Calculated properties

transition-state theory on HSE06-D3(BJ)//r²SCAN+rVV10 with a CCSD(T) cluster correction run on amorphous SiO2 with 4.1 OH per nm², reaction O-SiH2Me* + H2O → O-SiHMe(OH)* + H2 (co-reactant's ligand exchange; following O-H* + SiH3Me → O-SiH2Me* + H2; the grafted Si is bonded to one O of the surface), 1.45 nm² cell (remark: r2SCAN+rVV10 missed its lab check on barriers; one patch of a glass that a learned potential made) finished: base-10 logarithm of the forward reaction rate (s⁻¹ per vacant site) for the gaseous reactant at 1 Torr and 100 °C = -11.5, base-10 logarithm of the forward reaction rate (s⁻¹ per vacant site) for the gaseous reactant at 1 Torr and 200 °C = -9.1, base-10 logarithm of the forward reaction rate (s⁻¹ per vacant site) for the gaseous reactant at 1 Torr and 300 °C = -7.4, base-10 logarithm of the forward reaction rate (s⁻¹ per vacant site) for the gaseous reactant at 1 Torr and 400 °C = -6.3, log10 of the first-order rate constant in s⁻¹ for barrier crossing from the adsorbed state at 100 °C = -7.9, log10 of the first-order rate constant in s⁻¹ for barrier crossing from the adsorbed state at 200 °C = -4.0
transition-state theory on HSE06-D3(BJ)//r²SCAN+rVV10 run on H-terminated Ge(110) (one H per surface Ge atom), etch step (*Ge)(*GeH)2Ge• + NF3(g) → (*Ge)(*GeH)2GeF + NF2(g) (the dangling bond taking F from NF3), cell area 1.36 nm² (remark: this method missed its lab check on barriers; semilocal DFT tends to lower or remove radicals' barriers) finished: base-10 logarithm of the reaction rate in s⁻¹ per unoccupied site, starting from the gaseous reactant at 1 Torr and 25 °C = -0.4, base-10 logarithm of the reaction rate in s⁻¹ per unoccupied site, starting from the gaseous reactant at 1 Torr and 250 °C = 1.1, base-10 logarithm of the reaction rate in s⁻¹ per unoccupied site, starting from the gaseous reactant at 1 Torr and 600 °C = 2.1, base-10 logarithm of the first-order rate constant in s⁻¹ for reaction of the adsorbed reactant at 25 °C = 8.3